Simulation summary

1. fluorinated monoclinic HfO2(001), with 7.6 bridging F per nm², recoil ejection of Hf from the surface, kick along the outward normal to the Hf atom, which has 4 Hf-O and 2 Hf-F bonds to the surface and lies 1.13 Å below the highest atom, 1.06 nm² cell at 0 K, one trajectory after a recoil of 17.35 eV: r²SCAN molecular dynamics (remark: may be off, as the trajectory didn't conserve energy well) F_restoring on Hf at t = 13.72 fs 6.40 eV/Å, F_restoring on Hf at t = 25.44 fs 5.28 eV/Å, F_restoring on Hf at t = 41.09 fs 4.48 eV/Å, F_restoring on Hf at t = 58.63 fs 4.98 eV/Å, F_restoring on Hf at t = 76.63 fs 6.52 eV/Å, F_restoring on Hf at t = 103.55 fs 5.04 eV/Å